- γ-molybdenum monocarbide [P-6m2, #187]: r²SCAN lattice parameter along the a axis 2.911 Å, unit-cell edge length c 2.818 Å, crystallographic density Dx 8.669 g/cm³, mean nearest-neighbour (NN) spacing 2.193 Å, minimum first-shell coordination distance d_min of Mo 2.193 Å, longest Mo bond length in the first coordination shell 2.193 Å; vs experimental value: a = 2.901 Å (γ, hexagonal), density 8.774 g/cm³ (WC type, 298 K, theoretical, from lattice constants)
- wolframite-type scandium tantalate, -2% [010] uniaxial strain: AK13 calculated electronic band gap 4.51 eV